Computed values

An O atom (bonded to 2 In and 1 Ga; 2.94 Å from the defect) at an O vacancy holding one H (charge +1; as H on metal; the missing O was bonded to 1 In, 1 Ga and 1 Zn; nearest metals In at 2.1 Å, Zn at 2.4 Å, Ga at 3.3 Å, In at 3.5 Å and Zn at 3.7 Å) in amorphous InGaZnO4 of low density (5.24 g/cm³) was studied in HSE06 on r2SCAN geometries (remark: such values missed their lab check; a learned potential made the glass; includes a lasting rearrangement of the glass), where its ¹⁷O quadrupolar coupling constant C_Q equals 5.58 MHz.